First-principles data

Q: What does DFT-r2SCAN give for the (1 -2 0) face of tantalum tungsten nitride (Ta35WN18) (space group P1, no. 1)?
A: The surface energy γ is 2.99 J/m^2.

Q: What does r2SCAN+rVV10 give for the (1 1 1) face of barium cobalt oxide (Ba3CoO5) (space group P4/ncc, no. 130)?
A: The surface energy γ is 0.94 J/m^2.